At the r²SCAN+SOC level, the iron gallium silicide Fe14GaSi (P4/mmm) shows a magnetocrystalline anisotropy constant of -1.08 MJ/m³ and a MCA energy of -0.092 meV per magnetic atom.

According to r2SCAN, CoNiIr2 intermetallic (I-4m2) has an EFG asymmetry parameter η at the Ni site of 0.97.

At the r2SCAN level, VNi2Pd intermetallic (I4/mmm) shows a Weiss temperature θW of -4.0 K.

According to r²SCAN+SOC, Ni2RhCu intermetallic (P4/mmm) has a magnetocrystalline anisotropy constant of 0.91 MJ/m³, a MCA energy of 0.089 meV per magnetic atom, a μ₀H_K of 4.1 T, a κ (magnetic hardness) of 1.91 and a theoretical limit of the magnetic energy product (BH)_max of 63 kJ/m³.

According to r²SCAN+SOC, Zr2Mn3Ir intermetallic (R-3m) has a m_orb(Zr) for M ∥ [1 −1 0.26] of -0.016 Bohr magnetons, a m_orb(Mn) for M ∥ [1 −1 0.26] of 0.024 Bohr magnetons, a m_orb(Ir) for M ∥ [1 −1 0.26] of 0.008 Bohr magnetons, a μ_orb of Zr (spins ∥ [110]) of -0.014 Bohr magnetons, a μ_orb of Mn (spins ∥ [110]) of 0.022 Bohr magnetons and a μ_orb of Ir (spins ∥ [110]) of 0.005 Bohr magnetons.

According to r2SCAN, the barium lutetium bismuth oxide Ba2LuBiO6 (R-3) has a polaron effective mass mp* (holes) of 4.3 m₀.

According to r2SCAN, the 193Ir Mössbauer spectrum of Co2Ir (Pnma) has a quadrupole splitting ΔEQ of Ir of 0.46 mm/s, a principal component of the electric field gradient at the iridium site of 2.77 ×10²¹ V/m² and an EFG asymmetry parameter η at the Ir site of 0.70.

According to r2SCAN, La4Rh2Au (I-42d) has a principal component of the electric field gradient at the gold site of -20.6 ×10²¹ V/m², an EFG asymmetry parameter η at the Au site of 0.00, a magnitude of e²qQ/h at the Au site of 272 MHz and a highest nuclear quadrupole resonance frequency of gold of 136 MHz.

At the r2SCAN level, CaLaYAg intermetallic (P4mm) shows a magnitude of e²qQ/h at the La site of 29.1 MHz, a highest nuclear quadrupole resonance frequency of lanthanum of 6.13 MHz, a principal component of the electric field gradient at the yttrium site of 2.90 ×10²¹ V/m², an EFG asymmetry parameter η at the Y site of 0.12, a principal component of the electric field gradient at the silver site of -1.10 ×10²¹ V/m² and an EFG asymmetry parameter η at the Ag site of 0.26.

According to r2SCAN, La2Au2In3 (C2/m) has a magnitude of e²qQ/h at the Au site of 93.6 MHz and a highest nuclear quadrupole resonance frequency of gold of 46.9 MHz.

At the r2SCAN level, zeta-vanadium pentoxide shows an rms atomic displacement of vanadium per Cartesian direction at 298 K of 0.076 angstrom and an rms atomic displacement of oxygen per Cartesian direction at 298 K of 0.101 angstrom.

At the r2SCAN level, BaGeB2Se6 (P1) shows a r.m.s. amplitude of vibration of boron parallel to the a axis at 298 K of 0.093 angstrom, an rms displacement u_rms of B along [010] at T = 298 K of 0.099 angstrom, an rms thermal displacement of B atoms parallel to c at 298 K of 0.098 angstrom, a r.m.s. amplitude of vibration of selenium parallel to the a axis at 298 K of 0.095 angstrom, an rms displacement u_rms of Se along [010] at T = 298 K of 0.099 angstrom and an rms thermal displacement of Se atoms parallel to c at 298 K of 0.097 angstrom.

According to r2SCAN, CaLa2Ru intermetallic (R3m) has a N(EF) of 0.58 per eV per atom.

According to r²SCAN+rVV10, the barium ruthenium boride BaRuB (P4/nmm) has a volume per atom of 25.2 Å3/atom.

At the r²SCAN with HSE06 band edges level, Pm on Cd's site in Rb2Cd(SeO3)2 (R-3m) (in the growth that favours it most) shows an energy of defect formation with the Fermi level at the gap centre of 0.72 eV.

According to r2SCAN, BaSr2OsO8 (P2/m) has a principal component of the electric field gradient at the osmium site of 14.0 ×10²¹ V/m², an EFG asymmetry parameter η at the Os site of 0.08, a magnitude of e²qQ/h at the Os site of 292 MHz and a highest nuclear quadrupole resonance frequency of osmium of 146 MHz.

According to r2SCAN, amorphous Zr53Ni30Hf17 (remark: a learned potential made the glass) has a modulus of elasticity of 54.573 GPa.

According to r²SCAN with HSE06 band edges, F on S's site in Y2OS2 (P21/c) (site 4e at 0.18 0.63 0.58, in the growth that favours it most) has an energy of defect formation with the Fermi level at the gap centre of 0.15 eV.

At the GW (G₀W₀@r²SCAN) level, ScV2O6 (Cm) shows a calculated minimum direct energy gap of 1.17 eV, a calculated Eg^SOC of 1.14 eV, a quasiparticle renormalization factor Z at the VBM of 0.59 and a renormalisation factor Z at the conduction-band minimum of 0.62.

At the r²SCAN+SOC level, MnPd5Au2 intermetallic (I4/mmm) shows a μ_orb of Mn (spins ∥ c) of 0.013 Bohr magnetons and a μ_orb of Mn (spins ∥ [110]) of 0.019 Bohr magnetons.

At the r²SCAN with HSE06 band edges level, a K-for-Cs substitution (K_Cs) in cesium nitrite (P3121) shows a classical barrier for nonradiative electron capture in the +1 charge state of 0.24 eV.

According to r²SCAN+SOC, holes in the valence band of bismuth aluminum bromide BiAlBr6 (P-1) has a maximum power factor per unit relaxation time (PF/τ) at 900 K of 6.1 ×10¹⁰ W/(m K² s).

According to r2SCAN, a substitutionally disordered alloy of La3Ir0.5Sb0.5O7 (Cmcm) has an alloy formation energy relative to the end members of 1.9 meV per atom, a regular solution parameter Ω of 0.084 eV per shared site and a total spin moment per atom of 0.00 μ_B/atom.

At the r²SCAN+SOC level, the strontium chromium vanadium oxide SrCrVO5 (C2/c) shows a m_orb(Cr) for M ∥ [1 0 0.20] of -0.027 Bohr magnetons.